compound  symmetry  system  theory  remark  result
loss of one F atom from adsorbed IrF$_{6}$ to the Ir(211) surface, leaving IrF$_{5}$* and F*, at an aluminum precoverage of 3.7 atoms per nm²  -  supercell area of 1.09 nm²  harmonic transition-state theory on rev-vdW-DF2  this method missed its lab check on clean surfaces' barriers; the surface itself rearranges; it may split as it lands; may be too fast, as any rise to the separated fragments isn't counted  log10 of the forward rate constant in s⁻¹ at 200 °C 12.3; log10 of the forward rate constant in s⁻¹ at 300 °C 12.3; log10 of the forward rate constant in s⁻¹ at 400 °C 12.3
interstitial Bi atom in amorphous hydrogenated silicon nitride, a-SiN:H, containing 20 at.% H  -  net charge +2, Fermi energy at midgap, cell average over ground-state sites  HSE06 on r2SCAN geometries  not checked against measurements; the glass is a bond-switching model; the guest binds to a flaw of the glass in some cells  solution energy relative to a free Bi atom 1.34 eV
ordered Mg$_{0.125}$Zn$_{0.875}$Se  F-43m, cubic  W interstitial, ordered alloy  DFT-HSE06  -  shortest W–Se bond length, q = +3 2.69 angstrom; shortest W–Zn bond length, q = +2 2.61 angstrom; shortest W–Zn bond length, q = +1 2.59 angstrom; shortest W–Zn bond length, q = 0 2.58 angstrom
α-cristobalite SiO2(101) with 4.9 single silanols per nm²  -  band of the Hf-Cl stretch of Cl bonded to Hf (2 modes per cell) at the reacting site after the step O-HfCl3* + tBuOH → O-HfCl2(OtBu)* + HCl (earlier: HfCl4 binds at O-H and loses Cl as HCl), 1.6 nm² cell  r2SCAN+rVV10  such values missed their lab check in r2SCAN+rVV10; the product may have lower forms; less sure, as it couples to atoms that were held  intensity-weighted mean harmonic frequency 361 cm^-1; harmonic wavenumber after deuteration (H → D) 343 cm^-1
P21/c monoclinic phase of Hf$_{0.5}$Zr$_{0.5}$O$_{2}$ with La dopants on 6.25% of cation sites and W co-dopants on 3.12%  -  no applied stress, one SQS realization with cell contents Zr$_{15}$Hf$_{14}$La$_{2}$WO$_{64}$  DFT-HSE06  not checked against measurements  one third of the trace of the optical dielectric tensor 4.42
Pt  Fm-3m  Ar trapped at a vacancy, Ar next to 12 Pt  r2SCAN+rVV10 on rescaled r2SCAN geometries  not checked against measurements; run without spin, though r2SCAN would give the crystal moments; the small cell strains the interstitial, raising its energy  binding energy of interstitial argon to the vacancy excluding ZPE (positive for attraction) 5.77 eV; zero-point-corrected vacancy binding energy E$_{bind}$ of interstitial Ar (ZPE from r2SCAN, positive when binding is favorable) 5.76 eV
the reaction Ni(tmeda)Cl2* + Zn* → Ni(tmeda)Cl* + ZnCl* on Ni(111)  -  tmeda: tetramethylethylenediamine  optB88-vdW//rev-vdW-DF2  this method puts whole depositions too far uphill  ΔE$_{rxn}$ (species adsorbed separately) -0.89 eV
AlN (aluminum nitride)  -  Li-B pair (Li$_{Al}$–B$_{Al}$), charge -1, spin 1/2, about C1 symmetry, nucleus: Al with 4 N at 1.87 to 1.95 Å, 1.95 Å from the atom with the most spin  DFT-HSE06  the isotropic part lacks core polarization  ²⁷Al principal hyperfine constant A$_{ii}$ (smallest in magnitude) -24.5 MHz; principal ²⁷Al hyperfine coupling of second-largest magnitude -26.6 MHz; largest-magnitude principal value of the ²⁷Al hyperfine tensor -27.2 MHz